According to DFT (r2SCAN), CMgTi$_{2}$Zr (P4/mmm, tetragonal) has a colour CIELAB (L*) of 75, a colour CIELAB (a*) of 4, a colour CIELAB (b*) of -1 and a colour CIELAB (C*) of 4. At the DFT (r2SCAN) level, Sc2ZrTiN4 (P2/m) shows a colour CIELAB (L*) of 53, a colour CIELAB (a*) of 36, a colour CIELAB (b*) of 9 and a colour CIELAB (C*) of 38. At the DFT (r2SCAN) level, Sc2IrPt3Sn4 (P-4m2) shows a colour CIELAB (L*) of 79, a colour CIELAB (a*) of 0.00, a colour CIELAB (b*) of 5 and a colour CIELAB (C*) of 5. At the DFT (r2SCAN) level, Ca2Pt3Sb (R-3m) shows a colour CIELAB (L*) of 83, a colour CIELAB (a*) of 0.00, a colour CIELAB (b*) of 3 and a colour CIELAB (C*) of 3. At the DFT (r2SCAN) level, Sc4GeC2Bi (P-6m2) shows a colour CIELAB (L*) of 77, a colour CIELAB (a*) of 1, a colour CIELAB (b*) of 5 and a colour CIELAB (C*) of 5. According to DFT (r2SCAN), BLaNPd (P4/nmm, tetragonal) has a colour CIELAB (L*) of 57, a colour CIELAB (a*) of 16, a colour CIELAB (b*) of -6 and a colour CIELAB (C*) of 17. At the DFT (r2SCAN) level, BiPd$_{2}$Sn (Pbcm, orthorhombic) shows a colour CIELAB (L*) of 86, a colour CIELAB (a*) of 2, a colour CIELAB (b*) of 8 and a colour CIELAB (C*) of 9. According to DFT (r2SCAN), Ag$_{2}$Al$_{2}$MgSr (P$\bar{3}$m1, trigonal) has a colour CIELAB (L*) of 78, a colour CIELAB (a*) of 3, a colour CIELAB (b*) of -9 and a colour CIELAB (C*) of 9. At the DFT (r2SCAN) level, MoNb$_{14}$Sn (P4/mmm, tetragonal) shows a colour CIELAB (L*) of 80, a colour CIELAB (a*) of 4, a colour CIELAB (b*) of 2 and a colour CIELAB (C*) of 5. According to r²SCAN+rVV10, BaSrPt2As2 (P-3m1) has a colour CIELAB (L*) of 73, a colour CIELAB (a*) of 10, a colour CIELAB (b*) of 11 and a colour CIELAB (C*) of 15. According to r²SCAN+rVV10, BiIn$_{2}$IrLa (P4/mmm, tetragonal) has a colour CIELAB (L*) of 78, a colour CIELAB (a*) of -1, a colour CIELAB (b*) of 1 and a colour CIELAB (C*) of 1. According to DFT (r2SCAN), Au$_{4}$Pd$_{5}$W (P4/mmm, tetragonal) has a colour CIELAB (L*) of 81, a colour CIELAB (a*) of 3, a colour CIELAB (b*) of 4 and a colour CIELAB (C*) of 5.